First-principles data

[harmonic transition-state theory on rev-vdW-DF2] dissociation of adsorbed C2H2 into 2 adsorbed CH on Ir(111) at a Si precoverage of 16.5 nm⁻², supercell area of 1.03 nm² (remark: this method missed its lab check on clean surfaces' barriers; the surface itself rearranges; the layer has a lower arrangement that the search missed; the layer is metastable): log10 kf(200 °C) in s⁻¹ = -6.2, log10 kf(300 °C) in s⁻¹ = -2.8, log10 kf(400 °C) in s⁻¹ = -0.3
[r²SCAN on HSE06 geometries] diamond cubic silicon, O interstitial defect complexed with a H interstitial defect, charge 0, spin 1/2, about Cs symmetry, nucleus: Si with 4 Si at 2.35 to 2.36 Å, 5.68 Å from the atom with the most spin, mean of 2 alike (remark: this charge is never the stable one; probably depends on the cell's size): net spin within the atom's Voronoi cell = 0.018 electrons
[RPBE] C54 titanium disilicide in Fddd: (V − V_rev-vdW-DF2)/V_rev-vdW-DF2 for the relaxed structures = 2.1 %
[r²SCAN on r²SCAN+rVV10 geometries] clean Ru(0001) surface, C atom (bonded to H and 2 N, and to Ru of the surface; one of 2 alike) of intact adsorbed 1,2,4-triazole, surface concentration Γ = 0.99 nm⁻²: C Bader charge (ground state) = 0.88 e, net Bader charge of the core-ionized carbon atom, core-hole charge included = -0.38 e, change in adsorbate Bader electron population from the ground state to the core-hole state (overestimates electron transfer) = 0.87, spread of the C 1s initial-state shifts across like atoms (highest minus lowest) = 0.18 eV
[r²SCAN+rVV10//rev-vdW-DF2] elementary step CHCCCHCHC* → CHCHCCCH* + C* on NiSi(111) with mixed Ni/Si termination (remark: not checked against measurements; the surface itself rearranges): ΔE_rxn (species adsorbed separately) = -0.10 eV
[ωB97X-D3(BJ)] gaseous TeMeCl⁺, doublet, cation of: chloro(methyl)tellurium: Hirshfeld charge on Te = 0.76 e, Hirshfeld charge on the CH₃ ligand = 0.17 e, Hirshfeld charge on Cl = 0.07 e, Hirshfeld Nα − Nβ for the Te atom = 0.81, integrated Hirshfeld spin density on the methyl group = 0.05, Hirshfeld Nα − Nβ for the Cl atom = 0.14
[r²SCAN+rVV10 + harmonic transition-state theory on rescaled rev-vdW-DF2 geometries and vibrations] H diffusion away from the bulk at the Al-terminated RuAl(100) surface, the most weakly bound atom of an adsorbed layer of 9.8 H atoms/nm² (7 per cell), with the others left on the surface, from its most stable site up to 2.15 Å deep to that on the surface, no tunneling (remark: not checked against measurements): log₁₀ k (T = 200 °C, k in s⁻¹) = 11.0, log₁₀ k (T = 300 °C, k in s⁻¹) = 11.4, log₁₀ k (T = 400 °C, k in s⁻¹) = 11.7
[ωB97X-D3(BJ)] gaseous PCl2(SH), name: dichloro(sulfanyl)phosphine: zero point energy (ZPE) = 0.370 eV, minimum harmonic frequency ω_min = 125 cm^-1, highest normal-mode frequency (harmonic) = 2743 cm^-1
[CCSD(T)//ωB97X-D3(BJ)] the gas-phase dissociation SbMe2(NHMe) → SbMe(NHMe) + CH3 (remark: not checked against measurements): 0 K bond dissociation energy = 2.46 eV
[ωB97X-D3(BJ)] gas-phase H + PtF6 abstraction product complex before dissociation into PtF5 and HF, doublet spin state: S − ΣS(free reactants) at 298 K, 1 bar = -69.5 J/(mol K), Hirshfeld group charge Q of the atoms originating from the first reactant = -0.27 e, net spin population on the first reactant fragment = 1.00
[transition-state theory on optB88-vdW//r²SCAN+rVV10] amorphous MoO3 slab with a surface OH density of 4.1 per nm², modeling the native oxide on molybdenum, reaction [C2H3O2]* + HfCl4 → Cl* + [C2H3O2]HfCl3* at a full inhibitor layer of acetic acid (bound by AcOH + OH* → C2H3O2* + H2O; 4.1 per nm²), supercell area 1.46 nm², p_gas = 10 Pa (remark: not checked against measurements; a lower path may exist; a structure isn't fully relaxed; a surface atom is drawn up, over an unknown barrier; from a constrained structure, not a true saddle; in the adsorbed product the ligand only bridges to the surface; one patch of a glass that a learned potential made; other bonds change too; the product can fall back, so it assumes a further step that takes 1 s; the reference layer relaxed to a lower form; with estimated vibrations): common logarithm of the net per-site reaction rate in s⁻¹ at 150 °C, competition from other reactions ignored = -2.0, common logarithm of the net per-site reaction rate in s⁻¹ at 250 °C, competition from other reactions ignored = -3.3, common logarithm of the net per-site reaction rate in s⁻¹ at 350 °C, competition from other reactions ignored = -5.0
[DD-PBE0] vacant O site in amorphous In–Ga oxide (In:Ga = 1:5), site mean (remark: a learned potential made the glass; not checked against measurements): transition level (+2/0) below Ec = 0.69 eV, energy of the conduction band minimum relative to the (+2/0) transition level, after any downhill hop at each charge = 0.42 eV, depth of the +2/0 charge-transition level below the conduction-band minimum, same site for both charge states = 0.81 eV
[r²SCAN+rVV10] zinc-blende indium phosphide in F-43m, B interstitial defect (remark: may be far off, from a poor partition): Bader charge on B for defect charge state q = +3 = 0.42 e, Bader charge on B for defect charge state q = +1 = -0.88 e, Bader charge on B for defect charge state q = 0 = -0.31 e
[harmonic transition-state theory on RPBE//rev-vdW-DF2] *CH2C → *CHC + *H on NbSi2(10-12) (Si-terminated): log10 kf(200 °C) in s⁻¹ = 5.9, log10 kf(300 °C) in s⁻¹ = 7.1, log10 kf(400 °C) in s⁻¹ = 7.9, log₁₀(k_−1/s⁻¹), reverse step, per site with θ = 1 for each reacting adsorbate, T = 300 °C = 5.5
[r2SCAN meta-GGA] monoclinic hafnium oxide in P21/c, Ag on the Hf site, total magnetic moment 0 μB for q = +1 and 1 μB for q = 0 (remark: one charge is never the lowest (negative U); such energies were too low in their lab check): vertical emission energy for radiative electron capture at charge state +1 = 2.25 eV
[LAK on r²SCAN geometries] amorphous InGaZnO4 (a-InGaZnO4), O atom (bonded to 1 In, 1 Ga and 1 Zn; to 1 In, 1 Ga and 2 Zn without the defect; 2.56 Å from the defect) at interstitial H (charge -1; as a hydroxyl; nearest metals Zn at 2.4 Å, Zn at 2.5 Å, In at 2.6 Å, Zn at 3.0 Å and Ga at 3.4 Å) (remark: such values missed their lab check; a learned potential made the glass; metals trap two of the electrons, and in HSE06 such forms are almost never as stable as charge +1): ¹⁷O quadrupolar coupling constant C_Q = 4.99 MHz